## Pd7Cu5 (C2/m), (100) surface, 3.6 Å film
DFT-HSE06 results
remark: doubtful
density of states within about 0.2 eV of the Fermi energy: 0.559 states/eV per atom

## monoclinic Pt2Ni5 (No. 12), (001) surface plane, 5.7-Å-thick slab
DFT-r2SCAN results
total magnetic moment per atom: 0.8 μ_B/atom

## tetragonal Ta4MoC4 (No. 87)
DFT-PBEsol results
density of states within about 0.2 eV of the Fermi energy: 0.248 states/eV per atom
G_Hill: 200.0 GPa
Young's modulus (Voigt–Reuss–Hill average): 490.5 GPa
elastic stiffness coefficient c11: 598.8 GPa
elastic stiffness coefficient c12: 172.9 GPa
elastic stiffness coefficient c13: 106.2 GPa

## monoclinic Pd4Au2Cu5 (No. 12)
PET-OMat-S (machine-learned potential) results
lowest zone-center optical phonon frequency (negative if imaginary): 70.68 cm⁻¹

## tetragonal Fe2RhPd (No. 123), neutral Pd antisite on the Fe site (Pd_Fe), pure-element reservoirs, 32-atom supercell
DFT-r2SCAN results
ΔE_f: 0.1 eV

## tetragonal Nb5Ge2Sb (No. 140), neutral H in an interstitial position (H_i), 32 atoms/cell
DFT-HSE06 results
density of states within about 0.4 eV of the Fermi energy: 0.449 states/eV per atom

## tetragonal Sc2Ti2Sn2N (No. 139), (001) surface plane, 7.4-Å-thick slab
r2SCAN+rVV10 results
remark: doubtful: it includes the strain energy of another functional's geometry
specific surface energy: 0.9 J/m²

## monoclinic CaFeTaO5 (No. 15), neutral O-site vacancy (V_O) (site 1 of 3), 32 atoms/cell
DFT-PBEsol results
remark: doubtful
net μ_spin per cell: 0.107 μB
highest spin moment of any atom: 3.655 μB